First-principles data

At the PBEsol level, LaGa3 (space group C2/m, no. 12) shows a lowest zone-centre optic mode frequency (negative when imaginary) of 79.99 cm-1.
According to PBEsol, Au3AgSn2 (space group Cmcm, no. 63) has a lowest zone-centre optic mode frequency (negative when imaginary) of 34.25 cm-1.
At the PBEsol level, Ba2Rh (space group P-3m1, no. 164) shows a lowest zone-centre optic mode frequency (negative when imaginary) of 10.96 cm-1.
At the PBEsol level, Ag2PbMnCl6 (space group R-3, no. 148) shows a lowest zone-centre optic mode frequency (negative when imaginary) of 31.76 cm-1.
At the MACE-MPA-0 (machine-learned potential) level, Sc2Ti2Sn2O (space group I4/mmm) shows a lowest zone-centre optic mode frequency (negative when imaginary) of 87.07 cm-1.
According to PBEsol, InGa2N2As (space group Imm2, no. 44) has a lowest zone-centre optic mode frequency (negative when imaginary) of 62.71 cm-1.
According to PBEsol, Ca2SnTe3 (space group P-3m1, no. 164) has a lowest zone-centre optic mode frequency (negative when imaginary) of 59.66 cm-1.
According to PBEsol, Ba3Al4 (space group Immm, no. 71) has a lowest zone-centre optic mode frequency (negative when imaginary) of 40.16 cm-1.
At the SevenNet-l3i5 (machine-learned potential) level, IrGa2 (space group P-62m, no. 189) shows a lowest zone-centre optic mode frequency (negative when imaginary) of 34.42 cm-1.
According to PET-OMAD-S (machine-learned potential), SrLa7 (space group Immm, no. 71) (remark: doubtful: it relaxed to a cell whose proportions differ from the given one's by over 8%) has a lowest zone-centre optic mode frequency (negative when imaginary) of -26.98 cm-1.
At the PBEsol level, Ba2ZnAl (space group R3m, no. 160) shows a lowest zone-centre optic mode frequency (negative when imaginary) of 41.89 cm-1.
At the PET-OMAD-S (machine-learned potential) level, Zr2Ti2C3N (space group R-3m, no. 166) shows a lowest zone-centre optic mode frequency (negative when imaginary) of 144.4 cm-1.